We ran r2SCAN+rVV10 on the (101̄0) face of TaWCo₄ (space group P6₃mc, no. 186) (12.1 Å thick) and found that its work function Φ is 4.50 eV. When the (1 0 0) face of PdNi₄ (space group C2/m, no. 12) (10.8 Å thick) is calculated with DFT-LDA, the work function Φ is 4.91 eV. When the (1 0 0) face of V₅Al (space group Cmmm, no. 65) (6.4 Å thick) is calculated with r2SCAN+D3(BJ)-ATM, the work function Φ is 5.07 eV. We ran r2SCAN meta-GGA on the (101) surface of Ti4VGe3 (space group I4/mcm) (11.1 Å film) and found that its work function Φ is 3.85 eV. When the (0 1 0) face of TiWB₂ (space group Pmc2₁, no. 26) (13.4 Å thick) is calculated with BLYP, the work function Φ is 4.20 eV. When a (10-10) film of La2Ir (about 11 Å thick, with Lu for the outermost La) is calculated with TM, the work function Φ is 3.14 eV. When the (1 0 0) face of Hf₂Ga₂Al (space group Fdd2, no. 43) (4.7 Å thick) is calculated with HSE03, the work function Φ is 4.10 eV. We ran DFT (PBEsol) on the (0 1 0) face of La₂NiAgZn (space group P2₁/m, no. 11) (9.0 Å thick) and found that its work function Φ is 3.27 eV.